{"compound": "wurtzite GaN", "space_group": "P63mc", "system": "F on N's site, net spin 0 μB at charge +2 and 1 μB at charge +1", "method": "DFT-HSE06", "remark": "one charge is never the lowest (negative U)", "transition level above valence band (+2/+1) [eV]": 2.90, "transition level below conduction band (+2/+1) [eV]": 0.31}
{"compound": "LiNbO3", "space_group": "R3c", "system": "cleavage along the (11-20) plane, LiNbO3-type structure, a corrugated cut whose sides interlock by 0.73 Å, with O outermost on both sides", "method": "DFT-r2SCAN", "remark": "this cut was chosen for its relaxed work, and a flat one may break fewer bonds", "traction (at a rigid opening of 1.4 Å) [GPa]": 15.6, "traction (at a rigid opening of 1.9 Å) [GPa]": 8.25, "traction (at a rigid opening of 2.6 Å) [GPa]": 3.12, "traction (at a rigid opening of 3.6 Å) [GPa]": 0.66}
{"compound": "an O vacancy near the interface of amorphous La2O3 on amorphous SiO2", "system": "1.8 Å into the amorphous La2O3 from interface 1, total charge 0, reaction: the O vacancy + H2 → 2 H on its cations", "method": "DFT-HSE06", "remark": "one path at one site in one model; the products have a lower arrangement; not checked against measurements", "reaction energy (final less initial state) [eV]": -2.45}
{"compound": "WCl5/hydroxylated m-HfO2(-111), OH density 2.3 nm⁻² terminal and 2.3 nm⁻² bridging", "system": "coverage 0.76 per nm², intact", "method": "RPBE-D3//r²SCAN+rVV10", "remark": "not checked against measurements; at best metastable, as a reacted form is lower in r2SCAN+rVV10; a bond of the surface opens", "adsorption energy (negative if bound) [eV]": -2.67}
{"compound": "amorphous SiO2 on amorphous InGaZnO4", "system": "In atom (bonded to 6 O at 2.09 to 2.31 Å; 2.2 Å into the amorphous InGaZnO4 from the interface) in a stack", "method": "DFT-HSE06", "remark": "one small model of the interface", "intrinsic-atomic-orbital (IAO) charge of In (ground state) [e]": 1.27}
{"compound": "β-PbF2(111)", "system": "reaction Pb* + 2 F* + Hacac(g) → Pb vacancy + PbF(acac)(g) + HF(g) at a top Pb atom (originally bonded to 7 F), 1.35 nm² cell", "method": "rev-vdW-DF2//r²SCAN+rVV10", "remark": "r2SCAN+rVV10 missed its lab check on which materials etch; the vacancy's form may be peculiar to r2SCAN+rVV10", "overall reaction energy per atom removed [eV]": 3.03}
{"compound": "one nitrogen atom incorporated on the titanium sublattice of TiSi at 3.1 Å below the Si/Ti-terminated (210) face", "system": "axes b < c < a, N relaxes off the site", "method": "rev-vdW-DF2", "remark": "this method missed its lab check on pure metals", "substitution energy (N taken from gaseous NH3 minus 3/2 H2, Ti returned to solid Ti) [eV]": 3.04, "segregation energy (from the like site 5.1 Å deep, negative if this site is favored) [eV]": -0.66}
{"compound": "the gas-phase reaction Pt(CO)3(PEt3) → Pt(CO)2(PEt3) + CO", "method": "a collision-limit estimate on PBE0-D3(BJ)", "remark": "not checked against measurements", "log10 of an upper bound on the high-pressure rate constant in s⁻¹ (200 °C)": 9.7, "log10 of an upper bound on the high-pressure rate constant in s⁻¹ (300 °C)": 11.3, "log10 of an upper bound on the high-pressure rate constant in s⁻¹ (400 °C)": 12.4}
{"compound": "pristine W(110)", "system": "reaction [C6H5N]H* + HfCp2Cl2 → [C6H5N]Hf(C5H5)2Cl* + HCl (HfCp2Cl2 = dichlorobis(cyclopentadienyl)hafnium) at a full inhibitor layer of aniline (bound by aniline → C6H6N* + ½ H2; 2.0 per nm²), 1.48 nm² cell, gas at 10 Pa", "method": "transition-state theory on rev-vdW-DF2//r²SCAN+rVV10", "remark": "not checked against measurements; from a constrained structure, not a true saddle; with estimated vibrations", "log10 of the net rate per site in s⁻¹, ignoring competing reactions (150 °C)": -3.2, "log10 of the net rate per site in s⁻¹, ignoring competing reactions (250 °C)": -3.0, "log10 of the net rate per site in s⁻¹, ignoring competing reactions (350 °C)": -2.8}
{"compound": "reaction of HF with the aluminum silicate model compound Al(OH)2(H2O)-OSi(OH)3 to break the Al–O bond under aqueous conditions", "system": "3 further explicit waters, etchant at 1 mol/L, a path on which the metal first binds the new group", "method": "ωB97M-V/C-PCM//B3LYP-D4", "remark": "this method missed its lab check; the metal has fewer neighbors than in many solids, so may react far more easily than its film; the metal may hold too few waters; ωB97M-V's barriers on metals are below measured ones; forms with a further bridge, which can be much lower, were left out", "Gibbs energy barrier at 25 °C (largest rise from the reactants or any minimum reached first) [kJ/mol]": 45.1, "log10 of the Eyring rate per bond in s⁻¹ (25 °C, 1 mol/L of etchant)": 4.9}
{"compound": "C2H5* ⟶ CH3CH* + H* dissociation on the mixed Ru/Si-terminated (110) facet of RuSi (CsCl type)", "method": "r²SCAN+rVV10//rev-vdW-DF2", "remark": "not checked against measurements", "reaction energy (each species adsorbed separately) [eV]": 0.33}
{"compound": "amorphous Si4O5N2", "system": "reaction Si-N + H2O → Si-OH + H-N of one molecule with one Si-N bond, at one 1.84 Å bond picked for a low transition state and for a low product, with the attacked Si bonded to 3 O and 1 N, and the leaving N to 3 Si at angles of 110° and 142° to the bond", "method": "PBE0-D3(BJ) on r²SCAN+rVV10 geometries", "remark": "barely checked against measurements; a learned potential made the glass; probably about 0.2 eV too low, to judge by coupled cluster on molecules", "transition-state energy (relative to the free gas and the empty glass) [eV]": 0.09, "activation barrier (from the molecule's lowest state beside the bond) [eV]": 0.29}
{"compound": "pristine Ru(0001)", "system": "reaction [C4H9S]* + SiH3(NiPr2) → NiPr2* + [C4H9S]SiH3 (SiH3(NiPr2) = (diisopropylamino)silane) at a full inhibitor layer of butanethiol (bound by BuSH → C4H9S* + ½ H2; 5.7 per nm²), 1.57 nm² cell, gas at 10 Pa", "method": "transition-state theory on r²SCAN+rVV10", "remark": "not checked against measurements; from a constrained structure, not a true saddle; with estimated vibrations", "log10 of the prefactor of the reaction from the adsorbed state in s⁻¹ (250 °C)": 12.7, "log10 of the rate constant of the reaction from the adsorbed state in s⁻¹ (250 °C)": -47.8}
{"compound": "In2O3 with an amorphous structure", "system": "O atom (bonded to 3 In; 3.06 Å from the defect) at an O vacancy (charge 0; the missing O was bonded to 3 In; nearest metals In at 1.7 Å, In at 2.1 Å, In at 2.3 Å, In at 3.3 Å and In at 4.0 Å)", "method": "DFT-r2SCAN", "remark": "not checked against measurements; a learned potential made the glass; the structure isn't a minimum in HSE06; it may ionize in a larger cell; with the core hole its sign may differ", "initial-state O 1s binding-energy shift (relative to its element's mean in the defect-free film) [eV]": -0.11, "initial-state O 1s binding-energy shift (relative to the same atom without the defect) [eV]": -0.01}
{"compound": "Y,Ge-codoped polar orthorhombic (Pca2_1) Hf0.5Zr0.5O2 with Y on 6.25% and Ge on 3.12% of the cation sites and compensating vacancies on 1.56% of the O sites", "system": "stress-free, one quasi-random Zr15Hf14Y2GeO63 cell, uniform polarization reversal through the tetragonal structure", "method": "r²SCAN+rVV10", "remark": "this method missed its lab check; real films switch at far lower fields", "intrinsic coercive field from the path's steepest slope (forward) [MV/cm]": 8.3, "intrinsic coercive field from the path's steepest slope (backward) [MV/cm]": 6.2}
{"compound": "AlRu", "space_group": "Pm-3m", "system": "substitutional Ge on the Al site", "method": "DFT-r2SCAN", "remark": "not checked against measurements", "formation energy relative to that of Ge's most stable site (extreme Ru-rich limit, where a native defect costs no energy) [eV]": 0.00, "formation energy relative to that of Ge's most stable site (extreme Al-rich limit, where a native defect costs no energy) [eV]": 0.00, "formation energy relative to that of Ge's most stable site (chemical potentials midway between their two extremes) [eV]": 0.00}